First-principles data

According to r2SCAN meta-GGA, a (110)-oriented surface of TiMnFeAl in F-43m (6.2 Å film) (remark: doubtful) has a work function of 4.65 eV. According to HSE06 hybrid DFT, a (110)-oriented surface of Co3Zn in P4/mmm (8.9 Å film) has a work function of 4.14 eV. At the rVV10 level, an atomically thin sheet of V2Se3 in C2/m (2 layers) shows a work function of 5.15 eV. At the r2SCAN meta-GGA level, a (110) thin film of Zr5NO2 (about 10 Å thick (on the ordered crystal's own axes), with S for the outermost O) shows a work function of 3.29 eV. At the HSE06 hybrid DFT level, a (100)-oriented surface of Sc2Au2Zn3 in C2/m (4.4 Å film) shows a work function of 3.61 eV. At the r2SCAN+SOC level, a (100)-oriented surface of BaRu2Ge2 in Fddd (6.3 Å film) shows a work function of 3.70 eV. According to r2SCAN+D3(BJ)-ATM, a (110)-oriented surface of HfZr2Ag in P4/mmm (6.7 Å film) has a work function of 3.87 eV. According to r2SCAN meta-GGA, a (100)-oriented surface of Ca2MgPt2 in Immm (8.6 Å film) has a work function of 3.19 eV. At the DFT (PBEsol) level, a (010)-oriented surface of YSc5S6 in C2/m (11.0 Å film) shows a work function of 3.10 eV. At the TASK level, the (110) surface of Zr2RuZn in P4/mmm (4.6 Å film) shows a work function of 3.53 eV. According to optPBE-vdW, a (010)-oriented surface of Ca3Cu2O5 in Immm (3.8 Å film) has a work function of 4.38 eV. At the r2SCAN meta-GGA level, a (110)-oriented surface of Y5RhAu4 in P4/mmm (7.5 Å film) shows a work function of 3.33 eV. According to DFT (PBEsol), the (010) surface of MgRuIn2 in Cmcm (10.5 Å film) has a work function of 3.25 eV. According to DFT (PBEsol), a (110)-oriented surface of Mg5La2Y in I4/mmm (10.3 Å film) has a work function of 3.49 eV. According to HSE06 hybrid DFT, a (100)-oriented surface of VMo in P4/nmm (12.2 Å film) has a work function of 3.86 eV. At the HISS level, a (11-20)-oriented surface of Y2Ni2Se in R-3m (7.8 Å film) (remark: doubtful) shows a work function of 3.29 eV.